Ti2TaCo9 in P4/mmm, tetragonal by WC → density of states within about 0.4 eV of the Fermi level 1.229 states/eV per atom
In2CO in R3m, rhombohedral, neutral C vacancy defect (VC), 28-atom supercell by r2SCAN+D3(BJ)-ATM → density of states within about 0.4 eV of the Fermi level 0.133 states/eV per atom
TiNbRu4Al2 in R-3m, Zn substituting for Al, 25% Zn by r2SCAN (remark: doubtful) → density of states within about 0.4 eV of the Fermi level 0.559 states/eV per atom
TiS in P63/mmc, hexagonal by PBEsol → density of states within about 0.4 eV of the Fermi level 0.559 states/eV per atom
Ta2VN3 in P-6, Hf substituting for Ta (6-fold site), 25% Hf by LDA → density of states within about 0.4 eV of the Fermi level 0.191 states/eV per atom
Ru3IrO8 in P2/m, monoclinic by AM05 → density of states within about 0.4 eV of the Fermi level 0.566 states/eV per atom
HfTiN2 in P4/mmm, tetragonal by PBE → density of states within about 0.4 eV of the Fermi level 0.414 states/eV per atom
WMo2CrN4 in P-3m1, In substituting for Cr, 1 in 4 by PBEsol → density of states within about 0.4 eV of the Fermi level 0.455 states/eV per atom
HfVS4 in P2/m, monoclinic by PBE → density of states within about 0.4 eV of the Fermi level 0.480 states/eV per atom, spin polarisation near the Fermi level 69.23 %, largest spin moment on one atom 0.985 μB
SiC in I4/mmm, tetragonal, substitutional N on the C site (NC), (001)-oriented, in-plane biaxial strain of +2%, 1 of 16 sites doped by r2SCAN (remark: doubtful) → density of states within about 0.4 eV of the Fermi level 0.055 states/eV per atom
LaB5C in P4mm, tetragonal by PBE → density of states within about 0.4 eV of the Fermi level 0.246 states/eV per atom
Al2WMo3 in P2/m, monoclinic by revTPSS → density of states within about 0.4 eV of the Fermi level 0.634 states/eV per atom
Tc2Al in I4/mmm, tetragonal, neutral Tc vacancy defect (VTc), 27-atom supercell by PBEsol → density of states within about 0.4 eV of the Fermi level 0.569 states/eV per atom
ThB6 in Pm-3m, neutral H interstitial, 28-atom cell by PBEsol → density of states within about 0.4 eV of the Fermi level 0.222 states/eV per atom
PdPt3Ge2Si2 in Pm, monoclinic by r2SCAN → density of states within about 0.4 eV of the Fermi level 0.251 states/eV per atom
Ba2FeNbO6 in P4/mmm, tetragonal by PBEsol (remark: not the ground state) → density of states within about 0.4 eV of the Fermi level 0.224 states/eV per atom, spin polarisation near the Fermi level -37.27 %, largest spin moment on one atom 3.123 μB
CsRbW4O12 in F-43m, cubic by LDA → density of states within about 0.4 eV of the Fermi level 0.503 states/eV per atom
Sr2CaTa3O9 in P4/mmm, neutral Ta vacancy (site 1 of 2), 30-atom cell by LDA → density of states within about 0.4 eV of the Fermi level 0.074 states/eV per atom
In3Al2GaAs3Sb3 in Cm, monoclinic by r2SCAN → density of states within about 0.4 eV of the Fermi level 0.051 states/eV per atom
CdBe4Au3 in R3, rhombohedral, substitutional Zn on the Be site (ZnBe) (13-fold site), 25% Zn substitution by PBEsol → density of states within about 0.4 eV of the Fermi level 0.203 states/eV per atom
NbWSTe3 in P3m1, trigonal, neutral W vacancy defect (VW), 24-atom supercell by rev-vdW-DF2 → density of states within about 0.4 eV of the Fermi level 0.819 states/eV per atom
Hf3Sn3O2 in P-62m, hexagonal by PBEsol → density of states within about 0.4 eV of the Fermi level 0.553 states/eV per atom
W2MoCrN4 in P-3m1, trigonal, neutral W vacancy defect (VW), 32-atom supercell by LDA (remark: doubtful) → density of states within about 0.4 eV of the Fermi level 0.508 states/eV per atom, spin polarisation near the Fermi level 2.74 %, largest spin moment on one atom 1.742 μB
Nb2WMoO8 in Pmmm, orthorhombic, substitutional As on the O site (AsO) (next to 1 Nb and 2 W), 12.5% As substitution by PBE → density of states within about 0.4 eV of the Fermi level 0.507 states/eV per atom